First-principles data

r2SCAN meta-GGA predicts that Ag2SeSrTe in P3m1, #156 (-3% isotropic strain within the (10-10) plane) has a cell volume per atom of 26.3 Å3/atom. GGA-PBEsol predicts that Ge4SnTe5 in Cm, #8 has a shortest Te–neighbor distance in the first coordination shell of 2.837 Å and a maximum first-shell bond length around tellurium of 3.235 Å. vdW-DF3-opt1 predicts that CaGaGeLa in Amm2, #38 (with the lattice vectors of CaLaGaSi) has a near-Fermi-level density of states (DOS, window half-width ≈ 0.2 eV) of 0.489 states/eV per atom and a ⟨v_F⟩ of 3.113 10⁵ m/s. HSE06+D3 gives C5H6N2O5 in P-1 (at 6 GPa) a calculated E_g of 3.40 eV.